First-principles data

We ran DFT-LDA on NiTa$_{2}$O$_{6}$ (space group Cmmm, No. 65) (remark: not the ground state; doubtful: it includes the strain energy of another functional's geometry) and found that its ΔH$_{f}$ is -2.77 eV per atom.
When Nb2Ti3V4 (space group P-3m1) (+1% biaxial strain in the (0001) plane) is calculated with HISS, the theoretical band gap is 0.00 eV.
When HfFeRhIn (space group F-43m, No. 216) is calculated with r2SCAN-L, the ΔH$_{f}$ is -0.41 eV per atom.
We ran DFT (PBEsol) on ordered CdSe$_{0.2}$Te$_{0.8}$ (space group I-4, No. 82) and found that its Debye temperature (elastic) is 163.4 K.
We ran HSE06 hybrid DFT on MnRhCoGe (space group F-43m) and found that its DOS near E$_{F}$ (about ±0.2 eV) is 0.249 states/eV per atom, its spin polarization ratio near the Fermi energy is 41.83 % and its largest local spin magnetic moment μ$_{spin}$ is 3.859 μ_B.
When Mo2IrCo5 (space group Amm2) (+2.25% shear strain between [010] and [100]) is calculated with MS-PBEl, the theoretical band gap is 0.00 eV.
When ordered AlP$_{0.625}$As$_{0.375}$ (space group Amm2, No. 38) (Amm2 atomic arrangement with 38% mixed pairs) is calculated with HSE06 hybrid DFT, the unit-cell edge length a is 3.928 Å, the lattice parameter b is 7.856 Å, the c lattice constant is 22.18 Å, the density is 2.889 g/cm3 and the avg. NN distance r$_{NN}$ is 2.394 Å.
When Ca2CrN3 (space group P-1) is calculated with GAM, the ΔH$_{f}$ is -0.49 eV per atom.
We ran PET-OMat-S (machine-learned potential) on VCo$_{2}$Si (space group Fm-3m, No. 225) and found that its ΔH$_{f}$ is -0.43 eV per atom.
We ran PET-OMat-S (machine-learned potential) on Hf$_{4}$TaC$_{5}$ (space group I4/m, No. 87) and found that its frequency of the lowest Γ-point optical mode (negative values denote imaginary frequencies) is 135.9 cm-1.
When Cs$_{3}$K$_{2}$AuAs$_{2}$ (space group R-3m, No. 166) is calculated with PET-OMat-S (machine-learned potential), the C$_{44}$ is 5.45 GPa, the Poisson's ratio (Hill) is 0.291, the speed of sound (longitudinal, polycrystalline) is 2.403 km/s, the shear sound speed (polycrystalline) is 1.304 km/s and the Debye temperature (elastic) is 128.8 K.
When Ti$_{2}$Nb$_{2}$FeAl$_{7}$ (space group Imm2, No. 44) is calculated with r2SCAN meta-GGA, the density is 4.772 g/cm3, the avg. NN distance r$_{NN}$ is 2.681 Å, the unit-cell edge length a is 3.884 Å, the lattice parameter b is 3.962 Å, the c lattice constant is 23.80 Å and the mean bond length between the Fe site and its 12 nearest neighbours is 2.698 Å.